Relaxed structures from a DFT study of BCl3 adsorbed on α-cristobalite SiO2(101) with 4.9 NH2 per nm²

They can include metastable forms and reference structures, such as a clean host or a free molecule. Learned potentials proposed many of the starting structures, and made any amorphous part.

A slab (BCl3H24N8O56Si32), relaxed in r2SCAN+rVV10 with the first 40 atoms held:
124
Lattice="12.8567 0 0 -2.0524 12.6918 0 0 0 30" pbc="T T F"
H 7.08 2.814 5
H 3.353 5.987 5
H -0.375 9.16 5
H 8.755 12.333 5
H 1.73 0.184 5.474
H 10.859 3.357 5.474
H 7.132 6.53 5.474
H 3.405 9.703 5.474
O 5.86 1.102 6.332
O 2.133 4.275 6.332
O 11.262 7.448 6.332
O 7.535 10.621 6.332
Si 6.589 2.542 6.355
Si 2.862 5.715 6.355
Si -0.866 8.888 6.355
Si 8.264 12.061 6.355
Si 2.254 0.294 6.843
O 9.267 0.518 6.773
Si 11.383 3.467 6.843
O 5.539 3.691 6.773
Si 7.656 6.64 6.843
O 1.812 6.864 6.773
Si 3.929 9.813 6.843
O 10.941 10.037 6.773
O 0 2.816 6.898
O 9.129 5.989 6.898
O 5.402 9.162 6.898
O 1.675 12.335 6.898
Si 5.232 0.017 7.345
O 2.383 1.84 7.29
Si 1.505 3.19 7.345
O 11.512 5.013 7.29
Si 10.634 6.363 7.345
O 7.785 8.186 7.29
Si 6.907 9.536 7.345
O 4.058 11.358 7.29
O 7.806 2.577 7.414
O 4.078 5.75 7.414
O 0.351 8.923 7.414
O 9.48 12.096 7.414
Si 5.374 4.892 7.849
Si 10.78 11.24 7.849
Si 9.103 1.719 7.85
O 10.408 2.673 7.866
O 6.681 5.843 7.865
Si 1.651 8.065 7.852
O 2.954 9.02 7.866
O -0.773 12.193 7.863
O 5.268 0.655 8.821
O 1.544 3.809 8.834
O 10.629 6.982 8.841
O 6.967 10.179 8.821
O 8.891 1.146 9.347
O 5.144 4.325 9.342
O 10.592 10.668 9.345
O 1.463 7.499 9.354
O 5.633 8.434 10.245
Si 4.626 0.434 10.277
O 0.119 2.199 10.345
Si 0.935 3.595 10.31
Si 10.06 6.734 10.33
Si 6.344 9.884 10.27
O 1.782 11.716 10.303
O 9.294 5.309 10.369
O 3.64 1.652 10.62
O -0.057 4.825 10.637
O 5.261 11.047 10.598
O 9.039 7.917 10.747
Si 5.729 4.479 10.842
Si 9.456 1.285 10.858
O 7.197 3.819 10.914
Si 2.009 7.691 10.866
Si -1.73 10.866 10.86
O 10.929 0.649 10.97
O 3.487 7.063 11.032
O -0.262 10.213 11.035
O 9.546 2.826 11.336
O 5.866 6.034 11.276
O 2.119 9.251 11.278
O -1.601 12.421 11.278
O 5.839 0.421 11.358
Si 12.437 1.091 11.399
O 2.116 3.598 11.415
Si 8.699 4.205 11.396
O 11.267 6.777 11.402
Si 5.027 7.419 11.361
O 7.498 9.955 11.395
Si 1.266 10.623 11.385
Si 5.085 12.227 11.684
O 8.447 0.445 11.82
Si 3.436 2.745 11.814
Si -0.272 5.928 11.811
Si 8.818 9.11 11.824
O 10.1 10.099 11.84
O 4.74 3.709 11.861
O 1.02 6.909 11.879
N 5.161 8.206 12.883
N 1.587 11.288 12.93
N -0.24 1.732 12.963
N 8.833 4.828 12.982
H -0.417 2.724 13.094
H 4.9 10.333 13.073
H 1.333 12.262 13.087
H 8.353 5.705 13.154
H 3.609 11.336 13.193
N 4.654 11.334 13.183
N 3.214 1.98 13.308
N -0.522 5.189 13.321
H 6.105 8.211 13.265
N 8.479 8.448 13.364
H 11.376 5.107 13.633
H 4.525 7.904 13.609
H 12.247 1.208 13.743
H 2.274 1.92 13.675
H 8.617 4.183 13.732
H 9.217 7.896 13.783
H 1.359 10.743 13.751
H 3.921 2.014 14.027
H 8.156 9.126 14.048
H 0.112 5.354 14.085
B 5.135 11.804 14.606
Cl 6.964 11.504 14.722
Cl 6.777 0.913 14.766
Cl 4.216 10.782 15.843

A slab (BCl3H24N8O56Si32), relaxed in r2SCAN+rVV10 with the first 40 atoms held:
124
Lattice="12.8567 0 0 -2.0524 12.6918 0 0 0 30" pbc="T T F"
H 7.08 2.814 5
H 3.353 5.987 5
H -0.375 9.16 5
H 8.755 12.333 5
H 1.73 0.184 5.474
H 10.859 3.357 5.474
H 7.132 6.53 5.474
H 3.405 9.703 5.474
O 5.86 1.102 6.332
O 2.133 4.275 6.332
O 11.262 7.448 6.332
O 7.535 10.621 6.332
Si 6.589 2.542 6.355
Si 2.862 5.715 6.355
Si -0.866 8.888 6.355
Si 8.264 12.061 6.355
Si 2.254 0.294 6.843
O 9.267 0.518 6.773
Si 11.383 3.467 6.843
O 5.539 3.691 6.773
Si 7.656 6.64 6.843
O 1.812 6.864 6.773
Si 3.929 9.813 6.843
O 10.941 10.037 6.773
O 0 2.816 6.898
O 9.129 5.989 6.898
O 5.402 9.162 6.898
O 1.675 12.335 6.898
Si 5.232 0.017 7.345
O 2.383 1.84 7.29
Si 1.505 3.19 7.345
O 11.512 5.013 7.29
Si 10.634 6.363 7.345
O 7.785 8.186 7.29
Si 6.907 9.536 7.345
O 4.058 11.358 7.29
O 7.806 2.577 7.414
O 4.078 5.75 7.414
O 0.351 8.923 7.414
O 9.48 12.096 7.414
Si 9.106 1.721 7.849
Si 1.647 8.065 7.849
O 10.409 2.674 7.864
Si 5.376 4.893 7.85
O 6.68 5.846 7.866
O 2.954 9.016 7.865
Si 10.78 11.238 7.852
O -0.773 12.193 7.865
O 5.291 0.659 8.821
O 1.54 3.828 8.821
O 10.673 6.982 8.834
O 6.902 10.153 8.842
O 8.918 1.148 9.345
O 5.164 4.319 9.346
O 1.418 7.498 9.342
O 10.593 10.672 9.355
O 1.904 11.606 10.246
Si 4.668 0.364 10.271
O 0.107 2.196 10.303
Si 0.898 3.606 10.277
O 9.247 5.37 10.342
Si 10.063 6.766 10.309
Si 6.332 9.905 10.331
O 5.563 8.482 10.369
O 3.585 1.527 10.601
O -0.089 4.823 10.621
O 9.071 7.996 10.636
O 5.312 11.089 10.747
Si 2.001 7.652 10.842
Si 9.452 1.347 10.86
Si 5.729 4.457 10.857
O 3.468 6.991 10.917
Si -1.72 10.863 10.867
O 10.919 0.695 11.037
O 7.201 3.822 10.97
O -0.242 10.236 11.034
O 9.58 2.901 11.278
O 5.818 5.998 11.336
O 2.137 9.207 11.277
O -1.61 12.423 11.28
O 5.823 0.434 11.396
Si 12.447 1.104 11.386
O 2.111 3.594 11.358
Si 8.709 4.264 11.398
O 11.243 6.768 11.415
Si 4.97 7.377 11.398
O 7.537 9.946 11.404
Si 1.298 10.591 11.362
Si 3.41 2.709 11.684
O 8.424 0.581 11.84
O 4.719 3.618 11.818
Si -0.293 5.917 11.814
Si 8.857 9.098 11.811
Si 5.09 12.283 11.824
O 1.01 6.882 11.861
O 10.147 10.081 11.878
N -0.088 1.77 12.93
N 1.433 11.377 12.884
N 8.889 4.907 12.961
N 5.106 7.998 12.984
H 3.23 0.82 13.081
H -0.342 2.745 13.084
H 8.715 5.9 13.09
H 1.939 1.823 13.202
N 2.983 1.822 13.188
H 4.626 8.874 13.158
N -0.513 5.151 13.309
N 8.611 8.356 13.32
H 2.377 11.381 13.266
N 4.752 11.62 13.364
H 7.654 8.276 13.637
H 0.796 11.075 13.61
H 8.516 4.386 13.742
H 11.404 5.092 13.677
H 4.891 7.352 13.733
H 12.536 1.228 13.751
H 5.489 11.066 13.781
H 0.194 5.188 14.027
H 4.433 12.299 14.049
H 9.249 8.518 14.081
B 3.471 2.3 14.607
Cl 5.3 1.996 14.717
Cl 3.065 4.103 14.756
Cl 2.554 1.289 15.854

A slab (BCl3H24N8O56Si32), relaxed in r2SCAN+rVV10 with the first 40 atoms held:
124
Lattice="12.8567 0 0 -2.0524 12.6918 0 0 0 30" pbc="T T F"
H 7.08 2.814 5
H 3.353 5.987 5
H -0.375 9.16 5
H 8.755 12.333 5
H 1.73 0.184 5.474
H 10.859 3.357 5.474
H 7.132 6.53 5.474
H 3.405 9.703 5.474
O 5.86 1.102 6.332
O 2.133 4.275 6.332
O 11.262 7.448 6.332
O 7.535 10.621 6.332
Si 6.589 2.542 6.355
Si 2.862 5.715 6.355
Si -0.866 8.888 6.355
Si 8.264 12.061 6.355
Si 2.254 0.294 6.843
O 9.267 0.518 6.773
Si 11.383 3.467 6.843
O 5.539 3.691 6.773
Si 7.656 6.64 6.843
O 1.812 6.864 6.773
Si 3.929 9.813 6.843
O 10.941 10.037 6.773
O 0 2.816 6.898
O 9.129 5.989 6.898
O 5.402 9.162 6.898
O 1.675 12.335 6.898
Si 5.232 0.017 7.345
O 2.383 1.84 7.29
Si 1.505 3.19 7.345
O 11.512 5.013 7.29
Si 10.634 6.363 7.345
O 7.785 8.186 7.29
Si 6.907 9.536 7.345
O 4.058 11.358 7.29
O 7.806 2.577 7.414
O 4.078 5.75 7.414
O 0.351 8.923 7.414
O 9.48 12.096 7.414
Si 5.374 4.893 7.844
Si 9.103 1.719 7.854
O 10.407 2.673 7.865
O 6.679 5.846 7.867
Si 1.653 8.065 7.852
O 2.956 9.02 7.864
Si 10.779 11.24 7.851
O -0.774 12.192 7.864
O 5.252 0.646 8.83
O 1.529 3.827 8.825
O 10.643 6.973 8.843
O 6.977 10.174 8.818
O 5.134 4.333 9.338
O 10.578 10.673 9.349
O 8.897 1.158 9.356
O 1.49 7.488 9.352
Si 4.633 0.44 10.304
O 0.122 2.199 10.33
Si 0.918 3.608 10.298
Si 10.039 6.736 10.319
O 5.552 8.547 10.303
Si 6.329 9.977 10.268
O 1.758 11.739 10.336
O 9.245 5.328 10.357
O 5.301 11.179 10.546
O 3.642 1.665 10.644
O -0.094 4.819 10.637
O 9.022 7.944 10.679
Si 5.716 4.494 10.835
Si 9.449 1.31 10.871
O 7.177 3.831 10.919
Si 1.992 7.706 10.876
Si -1.735 10.863 10.862
O 10.923 0.674 10.996
O -0.273 10.205 11.022
O 3.478 7.082 11.083
O 5.881 6.072 11.224
O 9.559 2.864 11.323
Si 5.019 7.422 11.324
O 2.113 9.267 11.255
O -1.614 12.418 11.287
O 5.831 0.427 11.391
Si 12.443 1.1 11.394
O 2.109 3.632 11.386
Si 8.678 4.219 11.396
O 11.216 6.761 11.422
O 7.497 9.995 11.387
Si 1.25 10.631 11.405
Si 3.424 2.781 11.809
Si -0.3 5.93 11.807
O 0.975 6.924 11.846
Si 8.807 9.112 11.778
O 10.086 10.099 11.848
Si 5.088 12.244 11.764
O 8.445 0.513 11.864
O 4.719 3.757 11.86
N -0.196 1.756 12.95
N 5.378 8.158 12.935
H 5.121 9.164 12.928
N 8.766 4.822 12.997
H 6.421 8.161 13.012
N 1.517 11.249 12.964
H -0.379 2.745 13.09
N 4.851 11.362 13.205
H 1.316 12.225 13.157
N 3.203 2.045 13.326
N -0.502 5.198 13.331
H 8.012 5.444 13.272
N 8.414 8.35 13.259
H 8.969 7.542 13.514
H 3.881 11.267 13.492
H 2.233 1.924 13.598
H 8.84 4.107 13.709
H 11.423 5.224 13.723
H 12.356 1.224 13.752
H 1.325 10.668 13.766
H 0.197 5.371 14.038
H 5.447 11.505 14.005
H 3.753 2.386 14.1
H 8.253 8.913 14.085
B 4.88 7.599 14.333
Cl 3.045 7.721 14.399
Cl 5.473 5.857 14.505
Cl 5.669 8.692 15.62
